formula & space group & method & result \\
\hline
RhPt12Sn3 & P4/mmm & DFT (r2SCAN) & Sn 5p orbital occupancy per atom 2.5; E_F-referenced center of mass of the occupied Sn 5p partial DOS -5.38 eV \\
NaAc4AuO8 & Cmmm & DFT (r2SCAN) & average Bader charge of Na 0.87 e; average Bader charge of Au 0.98 e; average Bader charge of Ac 2.24 e; average Bader charge of O -1.35 e \\
C7H14N4O3 & P-1 & r²SCAN+rVV10 & atomic volume 8.1 Å³/atom \\
Zn2MnPd2O8 & C2/m & DFT (r2SCAN) & net magnetic moment μ 0.00 μ_B/atom \\
AgV2O6H & C2/c & DFT (r2SCAN) & H 1s orbital occupancy per atom 0.3; occupied H 1s band centre relative to the VBM -7.45 eV \\
NiPt3 & R-3m & DFT (r2SCAN) & magnetic moment at the Ni site 1.12 μB \\
NiIr3O6 & P2/m & r²SCAN+U & rigidity modulus 87.3 GPa; Young's modulus (Y) 233 GPa; Poisson's ratio (μ) 0.33; density ρ 11 g/cm^3; B 230 GPa; A_U 1.0 \\
Na3Y2AcS6 & C2/m & r²SCAN + spin-orbit coupling & valence-band spin splitting 0.00 meV; valence-band spin-splitting coefficient α 0.00 eV Å; conduction-band spin splitting Δ_c 0.00 meV; conduction-band spin-splitting coefficient α 0.00 eV Å \\